MoSi2-type Au2Al (space group No. 139), (0 0 1) surface plane, 17.5 Å thick layer | vdW-DF-cx | surface energy: 1.8 J/m2
ordered Hg0.8Zn0.2S (space group No. 160), (11-20) surface plane, 8.3 Å thick layer | MACE-MPA-0 (machine-learned potential) | surface energy: 0.1 J/m2
HgMg3S2Se2 (space group P3m1), (11-20) surface, 4.1 Å film | PBEsol | surface energy: 0.3 J/m2
NiSbS (space group P213), (001) surface, 8.9 Å film | PBE | surface energy: 0.4 J/m2
ordered Ta0.5Nb0.5C (space group No. 187), (11-20) surface plane, 3.7 Å thick layer | PBEsol | surface energy: 2.4 J/m2
Na3HF2 (space group No. 12), (1 0 0) surface plane, 10.0 Å thick layer | PBEsol (remark: doubtful: it includes the strain energy of another functional's geometry) | surface energy: 0.6 J/m2
PdTeSe (space group No. 156), (11-20) surface plane, 9.7 Å thick layer | PET-OMat-S (machine-learned potential) | surface energy: 0.6 J/m2
Ti2OS2 (space group No. 187), (11-20) surface plane, 5.0 Å thick layer | PBEsol | surface energy: 1.0 J/m2
BeZnO2 (space group No. 122), (1 1 0) surface plane, 9.1 Å thick layer | RPBE+D3 (remark: doubtful: it includes the strain energy of another functional's geometry) | surface energy: 1.4 J/m2
CsO3Cl (space group No. 31), (1 0 0) surface plane, 6.6 Å thick layer | PW91 (remark: doubtful: it includes the strain energy of another functional's geometry) | surface energy: 0.2 J/m2
InBi (space group F-43m), (110) surface, 9.7 Å film | WC | surface energy: 0.3 J/m2
NbMo (space group No. 65), (0 1 0) surface plane, 18.2 Å thick layer | PBEsol | surface energy: 2.7 J/m2
3R-copper indium oxide, (10-10) surface plane, 5.8 Å thick layer | PBE | surface energy: 1.2 J/m2
rutile germanium(IV) oxide (space group No. 136), (0 0 1) surface plane, 8.7 Å thick layer | PBE+D3(BJ) (remark: doubtful: it includes the strain energy of another functional's geometry) | surface energy: 2.3 J/m2
ThGe2 (thorium digermanide) (space group No. 65), (1 0 0) surface plane, 6.0 Å thick layer | r2SCAN | surface energy: 1.1 J/m2
Ta2NbP3 (space group P-62m), (10-10) surface, 19.7 Å film | PBEsol | surface energy: 2.8 J/m2
fluorite-type platinum dialuminide, (1 1 1) surface plane, 6.8 Å thick layer | PBEsol | surface energy: 1.3 J/m2
ordered Ga0.5Al0.5Sb (space group No. 160), (11-20) surface plane, 8.8 Å thick layer | PET-OMat-S (machine-learned potential) | surface energy: 0.5 J/m2
L12 Cu3Au (space group No. 221), (1 1 1) surface plane, 8.6 Å thick layer | optB86b-vdW (remark: doubtful: it includes the strain energy of another functional's geometry) | surface energy: 1.4 J/m2
Pd (palladium) (space group No. 225), (1 1 0) surface plane, 21.9 Å thick layer | PBEsol | surface energy: 2.1 J/m2; vs measured: Pd (fcc, Fm-3m): mean surface energy 2.1 J/m²
Ca2GaSn (space group No. 38), (0 1 0) surface plane, 6.8 Å thick layer | PBE (remark: doubtful: it includes the strain energy of another functional's geometry) | surface energy: 0.8 J/m2
Al5P4As (space group I-4), (100) surface, 8.8 Å film | LDA (remark: doubtful: it includes the strain energy of another functional's geometry) | surface energy: 1.6 J/m2
rock-salt scandium(III) nitride (space group No. 225), (1 1 0) surface plane, 9.5 Å thick layer | PBEsol | surface energy: 2.9 J/m2
orthorhombic NiGe (space group Pnma), (010) surface, 7.0 Å film | PBE | surface energy: 1.4 J/m2
NaCl-type calcium monosulfide, (1 1 0) surface plane, 10.0 Å thick layer | PBE | surface energy: 1.0 J/m2
2H-zinc monoselenide, (10-10) surface plane, 14.0 Å thick layer | Stillinger-Weber (force field) | surface energy: 0.8 J/m2; vs measured: ZnSe (F-43m): surface energy 0.6 J/m² ((110) face, fracture energy, fracture experiments)
B1 aluminium nitride, (0 0 1) surface plane, 8.1 Å thick layer | MEAM (force field) | surface energy: 1.6 J/m2
SrAlGe (space group No. 187), (11-20) surface plane, 12.9 Å thick layer | r2SCAN | surface energy: 0.8 J/m2
CsAuBr3 perovskite (space group No. 139), (1 0 0) surface plane, 7.9 Å thick layer | PET-OMat-S (machine-learned potential) | surface energy: 0.1 J/m2
Nb2O5 (diniobium pentoxide) (space group No. 59), (0 1 0) surface plane, 6.4 Å thick layer | BLYP (remark: doubtful: it includes the strain energy of another functional's geometry) | surface energy: 0.3 J/m2
behierite (BTaO4), (1 1 0) surface plane, 6.6 Å thick layer | PBE (remark: doubtful: it includes the strain energy of another functional's geometry) | surface energy: 1.4 J/m2
alpha-Sr2VO4 (space group I4/mmm), (001) surface, 6.3 Å film | PET-OMat-S (machine-learned potential) | surface energy: 0.6 J/m2